amorphous SiO2 of ordinary density, built by bond switching, reaction Si-O + NH3 → Si-NH2 + H-O of one molecule with one Si-O bond, at one 1.64 Å bond picked for a low product, with the attacked Si bonded to 4 O, and the leaving O to 2 Si at an angle of 143° to the bond by rev-vdW-DF2 on r²SCAN+rVV10 geometries (remark: not checked against measurements; the glass is a bond-switching model) → pre-reactive complex energy relative to the separated reactants (free molecule and empty glass) -0.41 eV
isolated Ru adatom on one Pt layer pseudomorphic with W(110) by r²SCAN+rVV10 (remark: the added element's arrangement is assumed) → nearest Pt neighbor distance in the transition-state geometry of the most favorable hop 2.51 Å, height h at the TS of the most favorable hop, above the top atom of the clean surface 2.06 Å, Bader charge at the saddle point for the most favorable hop 0.29 e, Hirshfeld spin moment (absolute value) of the diffusing adatom at the top of the lowest hopping barrier 2.77 Bohr magnetons
HMe-amd adsorbed on Ni-terminated δ-Ni2Si(100) (axes b < a < c), HMe-amd: N,N'-dimethylacetamidine by RPBE//rev-vdW-DF2 (remark: the same calculation in rev-vdW-DF2 missed its lab check) → adsorption energy (negative values indicate binding) -0.72 eV, formation energy referenced to gas-phase CH4, NH3 and H2 4.60 eV
clean (100) surface of CoO, ligand transfer O* + SF4 → O-SF3* + F*, which hands F to a top Co atom (originally bonded to 5 O), cell area 1.42 nm² by r²SCAN+rVV10 → ZPE correction to the transition-state energy (vs. separated reactants) -0.01 eV, reaction ZPE change, ΔZPE_rxn (product minus separated reactants) 0.01 eV
tetragonal WSi2 in I4/mmm by PBEsol (remark: not checked against measurements) → spin-summed Fermi surface area 6.57 Å⁻², vF (Fermi-surface average) 7.43 ×10⁵ m/s, g(EF), electronic density of states per atom at the Fermi level 0.0747 states/(eV atom)
bare TiN(100) slab, reaction GaMe3 → GaMe2* + Me* (GaMe3 = trimethylgallium), supercell area of 1.16 nm² by RPBE//r²SCAN+rVV10 (remark: r2SCAN+rVV10 missed its lab check on barriers; the saddle may be that of another motion) → energy barrier with respect to the adsorbed state 1.27 eV, transition-state energy relative to the separated reactants 1.39 eV
4H-SiC, vanadium at the silicon position, 4H, Si(k) site, charge state -1, 2 unpaired electrons by PBEsol (remark: from a small supercell, whose images affect the defect strongly; sensitive to a small gap between the defect's levels) → force constant k of the V–C stretch (3 nearest C atoms) 10.1 eV/Å², k_stretch(V–C) for the 4th nearest C 7.5 eV/Å²
gas-phase dissociative ionization e⁻ + IrCp(PH3) → IrCp⁺ + PH3 + 2 e⁻ by r²SCAN-D4//ωB97X-D3(BJ) (remark: not checked against measurements) → reaction threshold energy from thermochemistry at 0 K 9.11 eV
gas-phase dissociative electron attachment e⁻ + SnMe3(CH2tBu) → SnMe3⁻ + CH2tBu by ωB97M-V//ωB97X-D3(BJ) (remark: not checked against measurements) → reaction threshold energy from thermochemistry at 0 K 1.35 eV
the gas-phase reaction [Pb(OMe)2]2 → 2 Pb(OMe)2 by PBE0-D3(BJ) (remark: not checked against measurements) → ΔH_diss at 298 K 166.4 kJ/mol, entropy of reaction at 298 K and 1 bar 196 J/(mol K)
reaction ZrCpCl2* → ZrCpCl* + Cl* on Si-terminated ZrSi2(021) (axes c < a < b) by optB88-vdW//rev-vdW-DF2 (remark: this method puts whole depositions too far uphill) → energy of reaction with all species adsorbed separately 0.16 eV
polar Pca2₁ phase of Hf0.5Zr0.5O2 with 12.5 cat.% Al and 12.5 cat.% Nb, fully relaxed Hf12Zr12Al4Nb4O64 supercell, one special quasi-random structure by LDA (remark: not checked against measurements) → calculated band-gap energy (counting any defect levels) 2.98 eV
Y-Ni-Al compound YNiAl2 in Cmcm, no. 63, r2SCAN-optimized geometry with lattice parameters a < c < b by HSE06 → specific Sharvin conductance, (001) plane 0.303 ×10¹⁵ S/m², specific Sharvin conductance, (100) plane 0.526 ×10¹⁵ S/m², specific Sharvin conductance, (010) plane 0.349 ×10¹⁵ S/m², specific Sharvin conductance, (110) plane 0.521 ×10¹⁵ S/m², specific Sharvin conductance, (101) plane 0.484 ×10¹⁵ S/m², specific Sharvin conductance, (011) plane 0.364 ×10¹⁵ S/m²
the gas-phase reaction WCp2H2 + NH3 → WCpH2(NH2) + CpH by transition-state theory on ωB97M-V//PBE0-D3(BJ) (remark: not checked against measurements; the saddle lies below the separated products; the barrier from the reactants' complex may be much higher) → common logarithm of the pseudo-unimolecular rate constant in s⁻¹ at 200 °C with the co-reactant at 100 Pa -20.1, common logarithm of the pseudo-unimolecular rate constant in s⁻¹ at 300 °C with the co-reactant at 100 Pa -16.2, common logarithm of the pseudo-unimolecular rate constant in s⁻¹ at 400 °C with the co-reactant at 100 Pa -13.4
the reaction CHNC(CH3)NC* → CH3C(N)NC* + CH* on Al/Co-terminated CoAl(110) by RPBE//rev-vdW-DF2 → forward activation barrier from the adsorbed reactant 1.14 eV
reaction Ru(EtCp)2(g) + 5/2 (CH3)3CNH2(g) → Ru(s) + 43/4 C2H4(g) + 5/2 HCN(g) by ωB97M(2) with measured sublimation enthalpies (remark: the same calculation in ωB97M-V missed its lab check) → ΔH(298 K) of reaction 12.27 eV